Calculated properties

1. monoclinic gallia, V<sub>Ga</sub>–Mg<sub>Ga</sub> pair, on the Ga site with 4 O neighbours at a mean 1.84 Å and the Ga site with 4 O neighbours at a mean 1.84 Å, net spin 2 μB at charge +2 and 1 μB at charge +1: hybrid DFT (HSE06) (remark: the same atoms are lower as another defect; from an extrapolated curve; such barriers missed their lab check, and real ones can be far lower) E<sub>b</sub>,n (classical, CC diagram, q = +2 before capture) 0.83 eV, Marcus activation energy for electron capture by the defect in charge state +2 1.01 eV
2. the gas-phase oxidative addition Rh(Me-amd)(CO) + GeH4 → RhH(Me-amd)(GeH3)(CO), Me-amd: N,N'-dimethylacetamidinate: ωB97X-D3(BJ) Ge···H distance for the cleaved bond in the product 2.04 Å, Mayer bond order between the formerly bonded Ge and H atoms in the product 0.23, length of the newly formed Rh–Ge bond in the product 2.37 Å, MBO(Rh–Ge) for the new bond in the product 0.86, length of the newly formed Rh–H bond in the product 1.57 Å, MBO(Rh–H) for the new bond in the product 0.74
3. Nb on one Si site 5.4 Å below the Si-terminated C49-TiSi<sub>2</sub>(021) surface, axes a < c < b: rev-vdW-DF2 (remark: this method missed its lab check on pure metals; the real surface would probably be partly covered by its own adatoms) formation energy of substitutional Nb on the Si site (referenced to the elemental solids) 1.27 eV
4. orthorhombic (oIII, Pca2_1) ZrO<sub>2</sub> with 3.12% of its oxygen sites left vacant without charge compensation, (111) film at 0% biaxial strain, Zr32O62 cell, uniform polarization reversal with oxygen crossing the cation planes, through Pbcm: DFT (r2SCAN) (remark: not checked against measurements) ferroelectric switching barrier 131.5 meV per formula unit, ΔE(reversed − initial), same dopant site occupancy 2.0 meV per formula unit, c-axis spontaneous polarization, half the polarization change on switching 65.9 μC/cm²
5. alpha-aluminium oxide, Zr<sub>Al</sub>–Si<sub>Al</sub> pair, in its lowest form at each charge: hybrid DFT (HSE06) (remark: not checked against measurements) change in defect formation energy at -1.5% volumetric strain under hydrostatic deformation, charge state 0 410 meV, change in defect formation energy at +1.5% volumetric strain under hydrostatic deformation, charge state 0 -400 meV, formation enthalpy change of the defect in charge state 0 with -2% equibiaxial strain in the (001) plane 986 meV, formation enthalpy change of the defect in charge state 0 with +2% equibiaxial strain in the (001) plane -946 meV, formation enthalpy change of the defect in charge state 0 with uniaxial loading along [100] to -1% strain, preferred orientation 169 meV, formation enthalpy change of the defect in charge state 0 with uniaxial loading along [100] to +1% strain, preferred orientation -170 meV
6. HfZrO4 (Pc), Mg on Hf's site next to a vacancy of O, polar orthorhombic phase, Hf and Zr in alternate (001) planes, charge -1, spin 1/2, on the O site with 2 Hf and 1 Zr at a mean 2.11 Å, about C1 symmetry, nucleus: O with 2 Hf at 2.12 to 2.24 Å and 2 Zr at 2.15 to 2.23 Å, 2.23 Å from the atom with the most spin: hybrid DFT (HSE06) smallest-magnitude principal value of the ¹⁷O hyperfine tensor -9.90 MHz, ¹⁷O principal hyperfine coupling constant (middle by magnitude) -9.98 MHz, oxygen-17 hyperfine interaction tensor eigenvalue farthest from zero -13.7 MHz, core-polarization contribution to the ¹⁷O isotropic hyperfine coupling constant 0.66 MHz
7. unsupported w-ZnO(10-10) film (P6_3mc, 6 cation layers), 2×1 cell, bare, doped with 1 Ga for Zn and 1 N for O per 34 Å² cell, dopants in the second cation layer: r²SCAN+rVV10 (remark: not checked against measurements) mean effective coordination number (ECoN) of Ga 3.9, ⟨d<sub>bond</sub>⟩ of Ga 1.889 Å, average q<sub>Bader</sub>(Ga) 1.78 e, mean cation coordination number of N 4, ⟨d<sub>bond</sub>⟩ of N 1.900 Å, average q<sub>Bader</sub>(N) -1.53 e
8. gaseous WCp(NO), name: (cyclopentadienyl)(nitrosyl)tungsten: G0W0@ωB97X-D3(BJ)//ωB97X-D3(BJ) (remark: not checked against measurements; a ground state's spin is unsure; spin-contaminated) vertical ionization energy from occupied level 7 (counted from the HOMO, degenerate levels as one) 9.9 eV, vertical ionization energy from occupied level 8 (counted from the HOMO, degenerate levels as one) 10.1 eV, vertical ionization energy from occupied level 9 (counted from the HOMO, degenerate levels as one) 10.4 eV, vertical ionization energy from occupied level 10 (counted from the HOMO, degenerate levels as one) 13.6 eV, vertical ionization energy from occupied level 11 (counted from the HOMO, degenerate levels as one) 13.8 eV, vertical ionization energy from occupied level 12 (counted from the HOMO, degenerate levels as one) 14.0 eV
9. MgZnO2 (Pmc21) with F on 6.25% of the O sites (2.6×10²¹ cm⁻³), ordered alloy, periodic array of neutral dopants, site beside 2 Mg and 2 Zn, at the undoped r2SCAN lattice, site symmetry m, no spin-orbit coupling: HSE06 on r²SCAN geometries (remark: not checked against measurements; another form is close in energy, and other methods may prefer it) E<sub>F</sub> − E<sub>C</sub> 1.644 eV
10. reaction ScCp2Cl* → ScCp2* + Cl* on Sc/Si-terminated ScSi(010) (axes c < a < b): harmonic transition-state theory on r²SCAN+rVV10//rev-vdW-DF2 (remark: the same calculation in rev-vdW-DF2 missed its lab check on barriers) log₁₀ of the forward rate constant k<sub>f</sub> (s⁻¹) at 200 °C 9.6, log₁₀ of the forward rate constant k<sub>f</sub> (s⁻¹) at 300 °C 10.1, log₁₀ of the forward rate constant k<sub>f</sub> (s⁻¹) at 400 °C 10.5, log10 of the backward rate constant in site⁻¹ s⁻¹ at 300 °C and unit coverages 9.1, log10 of the fraction of gas-phase collisions with the surface that lead to reaction at 300 °C 0.0
11. m-zirconium oxide, Cd<sub>Zr</sub>, net spin 1 μB at charge -1 and 0 μB at charge -2: DD-r²SCAN (remark: one charge is never the lowest (negative U)) charge-state transition level (2-/-) referenced to the VBM 1.46 eV, charge-state transition level (2-/-) under the CBM 4.55 eV
12. monoclinic hafnium dioxide, Cu<sub>i</sub>–Al<sub>Hf</sub> pair, charge -1, spin 1/2, about C1 symmetry: DD-PBE0 on HSE06 geometries (remark: this charge is never the stable one) total spin population on the Al atoms 0.00 electrons, total spin population on the Cu atoms 0.26 electrons, total spin population on the Hf atoms 0.38 electrons, total spin population on the O atoms 0.37 electrons